First-principles data

HSE06 predicts that Cs4HfS4 (I-42m) has a calculated minimum direct band gap of 4.04 eV, a calculated band gap with SOC of 4.03 eV and a calculated smallest direct gap including spin–orbit coupling (SOC) of 4.03 eV.
r2SCAN+rVV10 predicts that C8H13N2O5P (Pc) has a cell volume per atom of 8.8 Å³ per atom.
r2SCAN+U gives Ba3CeV2O9 (C2) a heat of formation of -3.08 eV per atom.
r2SCAN+rVV10 gives NpSCl (Pmmn) a calculated minimum direct band gap of 1.60 eV and a calculated band gap with SOC of 1.35 eV.